Within r²SCAN+U, Co2FeO4 (Imma) (at 600 K) is found to have a lattice thermal conductivity of 13 W/(m K), an isotopically pure lattice thermal conductivity of 13 W/(m K), a lattice thermal conductivity in 100 nm grains of 7.6 W/(m K), a lattice thermal diffusivity of 3.6 mm²/s, an isochoric heat capacity of 3.77 MJ/(m³ K) and a heat capacity weighted anharmonic linewidth percent of frequency of 2.1.
Within r²SCAN, Ba2CaCuGa2F14 (C2/c) (at 300 K) is found to have a lattice thermal conductivity (a) of 1.1 W/(m K), a lattice thermal conductivity (b) of 1.4 W/(m K) and a lattice thermal conductivity (c) of 1.2 W/(m K).
Cs2NaYSb2 (Ibam) (at 300 K) was studied in r²SCAN+rVV10, where its lattice thermal conductivity equals 1.2 W/(m K), its isotopically pure lattice thermal conductivity equals 1.2 W/(m K), its lattice thermal conductivity in 100 nm grains equals 0.85 W/(m K), its lattice thermal diffusivity equals 1.2 mm²/s, its isochoric heat capacity equals 0.98 MJ/(m³ K) and its heat capacity weighted anharmonic linewidth percent of frequency equals 2.3.
Ag2CdSiS4 (I-42m) (at 300 K) was studied in r²SCAN, where its lattice thermal conductivity (a) equals 0.72 W/(m K), its lattice thermal conductivity (b) equals 0.72 W/(m K) and its lattice thermal conductivity (c) equals 0.51 W/(m K).
CoAl4B2O10 (P21/c) (at 600 K) was studied in r²SCAN+U, where its lattice thermal conductivity (a) equals 5.6 W/(m K), its lattice thermal conductivity (b) equals 7.1 W/(m K) and its lattice thermal conductivity (c) equals 5.3 W/(m K).
Within r²SCAN, BaZrGe2O7 (C2) (at 600 K) is found to have a lattice thermal conductivity of 2.1 W/(m K), an isotopically pure lattice thermal conductivity of 2.1 W/(m K), a lattice thermal conductivity in 100 nm grains of 1.9 W/(m K), a lattice thermal diffusivity of 0.81 mm²/s, an isochoric heat capacity of 2.62 MJ/(m³ K) and a heat capacity weighted anharmonic linewidth percent of frequency of 4.3.
Within r²SCAN+U, MnTi(BO3)2 (R-3) (at 600 K) is found to have a lattice thermal conductivity (a) of 5.3 W/(m K), a lattice thermal conductivity (b) of 5.3 W/(m K) and a lattice thermal conductivity (c) of 3.7 W/(m K).
Fe(SeO4)F (P-1) (at 300 K) was studied in r²SCAN+U, where its lattice thermal conductivity equals 3.8 W/(m K), its isotopically pure lattice thermal conductivity equals 3.8 W/(m K), its lattice thermal conductivity in 100 nm grains equals 3.0 W/(m K), its lattice thermal diffusivity equals 1.7 mm²/s, its isochoric heat capacity equals 2.31 MJ/(m³ K) and its heat capacity weighted anharmonic linewidth percent of frequency equals 2.5.